Simulation summary

compound & symmetry & case & functional & remark & result \\
\hline
4H-SiC(0001) that is otherwise covered with H & - & reaction NH2* → NH* + H* (decomposition of an adsorbed fragment; the group's H moves to a surface Si atom that is two bonds from its site) at two neighbouring top atoms (Si-NH2 and bare Si), lateral cell area of 0.98 nm² & transition-state theory on RPBE//r2SCAN+rVV10 & r2SCAN+rVV10 missed its lab check on barriers & log10 of the rate constant of crossing the barrier in s⁻¹ (1100 °C) 7.0; log10 of the rate constant of crossing the barrier in s⁻¹ (1350 °C) 7.9; log10 of the rate constant of crossing the barrier in s⁻¹ (1600 °C) 8.6 \\
silicon & Fd-3m & ordered Te-for-Si substitution (1 per 16 Si sites), modeled as electrically neutral Si15Te in a F-43m cell & RPBE & - & mean lattice constant a (of the host's cell) 5.562 Å \\
ReO3Me adsorbed on hydroxylated α-Al2O3(0001), with 15.3 bridging OH per nm² & - & undissociated, 0.73 molecules/nm² & r2SCAN+rVV10 & - & net Bader charge on the adsorbate -0.10 e; vacuum level shift on adsorption -0.02 eV \\
process e⁻ + Ni(NH2)2 → Ni(NH2) + NH2⁻ (dissociative attachment, gas phase) & - & - & CCSD(T)//ωB97X-D3(BJ) & not checked against measurements; spin-contaminated & thermochemical threshold energy at 0 K 2.65 eV \\
gaseous Ta(SH)3 & - & name: tris(sulfanyl)tantalum & PBE0-D3(BJ)//ωB97X-D3(BJ) & not checked against measurements & anion vertical detachment energy (the anion is rearranged) 2.13 eV \\
magnesium oxide & - & (V_{Mg} + H_{i}) complex, charge -1, atom: O with 1 H at 0.99 Å and 5 Mg at 2.16 to 2.23 Å, 1.0 Å from the defect & HSE06 ΔSCF on r2SCAN geometries & such values missed their lab check & core-level O 1s binding-energy shift (relative to the perfect crystal) 1.99 eV \\
wurtzite Al0.67Sc0.33N in which Zn replaces 6.25% of the cations and 2.08% of the N sites are left vacant for charge compensation & - & zero pressure, single Al29Sc16Zn3N47 SQS realization, uniform (no nucleation or domain walls) switching through the layered hexagonal structure & DFT-LDA & not checked against measurements & switching barrier 56.9 meV per formula unit; energy of the reversed state relative to the start, with the dopants left in place 22.2 meV per formula unit \\
gallium nitride & - & (Li_{Ga} + Sn_{Ga}) complex, charge 0, C1 symmetry, local vibrational mode: the 2nd highest of 5, mainly a stretch of N-Li, in a phonon gap & r2SCAN meta-GGA & - & share of the mode's kinetic energy (on an N 2.19 Å from the defect's Li) 0.57; share of the mode's kinetic energy (on the defect's Li) 0.14; share of the mode's kinetic energy (on an N 1.97 Å from the defect's Li) 0.07 \\
amorphous In2O3 & - & O atom (bonded to 4 In; 3.08 Å from the defect) at an O vacancy holding two H (charge +2; as one H on metal and a hydroxyl; the missing O was bonded to 4 In; nearest metals In at 2.0 Å, In at 2.1 Å, In at 2.7 Å, In at 2.8 Å and In at 3.8 Å) & LAK on r2SCAN geometries & such values missed their lab check; a learned potential made the glass; the sign means little, as η is near 1 & quadrupole coupling C_Q of ¹⁷O 2.74 MHz \\
amorphous indium-gallium oxide (3:1 In:Ga) & - & O atom (bonded to 2 In and 2 Ga; 3.06 Å from the defect) at an O vacancy (charge 0; the missing O was bonded to 2 In and 1 Ga; nearest metals Ga at 1.6 Å, In at 2.2 Å, In at 2.6 Å, Ga at 3.0 Å and In at 3.6 Å) & LAK on r2SCAN geometries & such values missed their lab check; a learned potential made the glass & quadrupole coupling C_Q of ¹⁷O -2.52 MHz \\
free pair of neutral magnesium and lanthanum atoms & - & lowest-lying state found, rV(r)/(Z_1Z_2) in atomic units & scalar-relativistic r2SCAN & not checked against measurements; r2SCAN's free La atom has a configuration that isn't the lowest in CCSD(T) & screening function (2.6 Å apart) 1.44e-05; screening function (2.8 Å apart) -9.79e-05 \\
the reaction SiClOH* → OH* + SiCl* on Si-terminated hexagonal MoSi2(10-11) & - & - & rev-vdW-DF2 & this method missed its lab check & activation barrier from the adsorbed reactant 0.24 eV \\
β-Si3N4(0001) with 6.0 NH2 and 6.0 NH per nm² & - & band of the symmetric N-H stretch of hydrogen-bonded NH2 bonded to Hf and Si (one mode per cell) at the reacting site after the step N-H* + Hf(OMe)4 → N-Hf(OMe)3* + MeOH, 1.5 nm² cell & r2SCAN+rVV10 & not checked against measurements; the product may have lower forms & infrared intensity (per cell, field normal to the surface) 14 km/mol \\
amorphous In-Ga oxide (In:Ga = 1:1) & - & O atom (of those within 4 Å) whose 1s level changes most at an O vacancy (charge 0) & r2SCAN with half a core hole & such values missed their lab check; a learned potential made the glass; some sites may ionize in a larger cell; some sites aren't minima in HSE06; some sites include a lasting rearrangement of the glass & centroid of the O K-edge absorption (over 528 to 548 eV, with 1 eV broadening, calibrated to ZnO's measured peak, highest of 16 sites) 539.52 eV; scatter (1σ) of the centroid of the O K-edge absorption (over 16 sites) 0.45 eV; shift of the onset of the O K-edge absorption (relative to the same atom without the defect, mean over 16 sites) -0.34 eV; shift of the onset of the O K-edge absorption (relative to the same atom without the defect, lowest of 16 sites) -0.70 eV; shift of the onset of the O K-edge absorption (relative to the same atom without the defect, highest of 16 sites) 0.10 eV; scatter (1σ) of the shift of the onset of the O K-edge absorption (over 16 sites) 0.28 eV \\
reaction AsH(SiH3)(g) + e⁻ → As(SiH3)(g) + H⁻(g) & - & - & PBE0-D3(BJ)//ωB97X-D3(BJ) & not checked against measurements & thermochemical threshold energy at 0 K 2.28 eV \\
gaseous In(O2CH)2 & - & name: bis(formato)indium & ωB97M-V without VV10//ωB97X-D3(BJ) & - & dipole moment 0.55 D \\